Simulation summary

formula & symmetry & case & functional & remark & result \\
\hline
AgAl(100) slab & P4/nmm, #129 & slab thickness = 8.6 Å & EAM (force field) & - & surface energy γ 1.1 J/m^2 \\
MgMo$_{2}$Si$_{2}$ & P4/mbm, #127 & - & r²SCAN+SOC & - & cell volume per atom 15 Å^3/atom \\
BaNiSi & P4/nmm & - & DFT (PBEsol) & - & E$_{f}$ -0.5 eV per atom \\
Zr3Ni4Si2 & P-62m & (10-10) surface, 21.8 Å film & vdW-DF3-opt1 & doubtful: it includes the strain energy of another functional's geometry & surface energy γ 2.4 J/m^2 \\
FeCo$_{4}$Ni$_{2}$ & R3m, #160 & - & DFT (PBEsol) & without LO-TO splitting & highest phonon wavenumber at q = 0 (without LO–TO splitting) 300 cm⁻¹ \\
V$_{4}$Ni$_{2}$P$_{3}$(010) slab & Amm2, #38 & slab thickness = 15.7 Å & HISS & - & density of states within about 0.2 eV of the Fermi energy 0.297 states/eV per atom \\
Fe$_{2}$HfSi$_{2}$ & Pbcm, #57 & - & DFT (PBEsol) & - & density of states within about 0.4 eV of the Fermi energy 0.644 states/eV per atom; near-E$_{F}$ spin polarization -8.86 %; max. atomic spin moment m$_{s}$ 1.024 Bohr magnetons \\
SrY$_{2}$S$_{3}$ & P$\bar{3}$m1, #164 & - & vdW-DF3-opt2 & - & density of states within about 0.4 eV of the Fermi energy 0.322 states/eV per atom \\
Sc4CN & C2/m & (010) surface, 4.9 Å film & HSE06 hybrid DFT & - & density of states within about 0.2 eV of the Fermi energy 0.501 states/eV per atom \\
Ca2MoO5 & C2 & (100) surface, 12.9 Å film & HSEsol & - & EA 2.2 eV \\
Ti$_{4}$NbAl$_{11}$ & P4mm, #99 & Hf-on-Nb substitution (Hf$_{\mathrm{Nb}}$), on 1 of 4 sublattice sites & MS1 & doubtful: it includes the strain energy of another functional's geometry & substitution energy E$_{sub}$ 0.2 eV \\
BaSF(100) slab & C2/m, #12 & slab thickness = 5.9 Å & vdW-DF3-opt1 & doubtful: it includes the strain energy of another functional's geometry & surface energy γ 0.8 J/m^2 \\
Fe$_{5}$Ir$_{7}$ & Cmmm, #65 & - & AM05 & not the ground state & net magnetization 1.0 μB per atom \\
monoclinic BaBiO3 & C2/m & Mn substituting for Bi (site 1 of 2), 1 in 6 & DFT (PBEsol) & - & unit-cell parameter a 10.47 Å; b 6.022 Å; c-axis lattice parameter 6.052 Å; average distance from the dopant site to its 6 nearest neighbors 1.960 Å; change in cell volume per atom -5.112 % \\
Al4TeS3 & Pm-3m & - & PET-OMat-S (machine-learned potential) & - & bulk modulus 69 GPa \\
MgZrGa$_{2}$ & P4/mmm, #123 & neutral Ga vacancy defect (Vac$_{\mathrm{Ga}}$), 32 atoms per supercell & DFT-LDA & - & density of states within about 0.4 eV of the Fermi energy 0.329 states/eV per atom \\